Computed values

We ran Boltzmann equation in r²SCAN, with Zn's mass set to 20 on tetragonal calcium zinc nitride (Ca2ZnN2) in I4/mmm (temperature: 300, mass of: Zn, mass: 20.0) and found that its coherence fraction κC/(κP + κC) at 300 K from r2SCAN BTE calculations with one element's mass modified is 1.76 %, its four-phonon scattering fraction for heat-carrying modes at 300 K from the Boltzmann transport equation with r2SCAN and an altered atomic mass for one element is 7.0 %, its mean free path above which phonons carry half of the heat at 300 K (Boltzmann transport equation, r²SCAN, altered mass for one element) is 25.9 nm, its lattice thermal conductivity along the a axis at 300 K from the Boltzmann transport equation in r2SCAN with the atomic mass of one element changed is 12.98 W/m·K, its b-axis lattice thermal conductivity at 300 K (BTE, r2SCAN) with the atomic mass of one element changed is 12.98 W/m·K and its c-axis lattice thermal conductivity at 300 K from the Boltzmann transport equation in r2SCAN with the atomic mass of one element altered is 13.11 W/m·K. When MgAl2O4 spinel (temperature: 300, mass of: Mg, mass: 112.4) is calculated with Boltzmann equation in r²SCAN, with Mg's mass set to 112.4, the coherence fraction κC/(κP + κC) at 300 K from r2SCAN BTE calculations with one element's mass modified is 4.00 %, the four-phonon scattering fraction for heat-carrying modes at 300 K from the Boltzmann transport equation with r2SCAN and an altered atomic mass for one element is 2.0 %, the mean free path above which phonons carry half of the heat at 300 K (Boltzmann transport equation, r²SCAN, altered mass for one element) is 110.7 nm, the lattice thermal conductivity along the a axis at 300 K from the Boltzmann transport equation in r2SCAN with the atomic mass of one element changed is 26.86 W/m·K, the b-axis lattice thermal conductivity at 300 K (BTE, r2SCAN) with the atomic mass of one element changed is 26.86 W/m·K and the c-axis lattice thermal conductivity at 300 K from the Boltzmann transport equation in r2SCAN with the atomic mass of one element altered is 26.86 W/m·K. When orthorhombic silver oxide (Ag2O3) in Fdd2 (temperature: 300, mass of: O, mass: 107.9) is calculated with Boltzmann equation in r²SCAN, with O's mass set to 107.9, the coherence fraction κC/(κP + κC) at 300 K from r2SCAN BTE calculations with one element's mass modified is 2.51 %, the four-phonon scattering fraction for heat-carrying modes at 300 K from the Boltzmann transport equation with r2SCAN and an altered atomic mass for one element is 5.0 %, the mean free path above which phonons carry half of the heat at 300 K (Boltzmann transport equation, r²SCAN, altered mass for one element) is 74.3 nm, the lattice thermal conductivity along the a axis at 300 K from the Boltzmann transport equation in r2SCAN with the atomic mass of one element changed is 9.83 W/m·K, the b-axis lattice thermal conductivity at 300 K (BTE, r2SCAN) with the atomic mass of one element changed is 9.32 W/m·K and the c-axis lattice thermal conductivity at 300 K from the Boltzmann transport equation in r2SCAN with the atomic mass of one element altered is 5.13 W/m·K. When orthorhombic gallium aluminum nitride (Ga2AlN3) in Cmc21 (temperature: 300, grain: 20, mass of: Al, mass: 69.7) is calculated with Boltzmann equation in r²SCAN, with Al's mass set to 69.7, the coherence fraction κC/(κP + κC) at 300 K from r2SCAN BTE calculations with one element's mass modified is 0.14 %, the four-phonon scattering fraction for heat-carrying modes at 300 K from the Boltzmann transport equation with r2SCAN and an altered atomic mass for one element is 5.0 %, the mean free path above which phonons carry half of the heat at 300 K (Boltzmann transport equation, r²SCAN, altered mass for one element) is 404.1 nm, the lattice thermal conductivity along the a axis at 300 K from the Boltzmann transport equation in r2SCAN with the atomic mass of one element changed is 185.06 W/m·K, the b-axis lattice thermal conductivity at 300 K (BTE, r2SCAN) with the atomic mass of one element changed is 204.66 W/m·K and the c-axis lattice thermal conductivity at 300 K from the Boltzmann transport equation in r2SCAN with the atomic mass of one element altered is 210.16 W/m·K.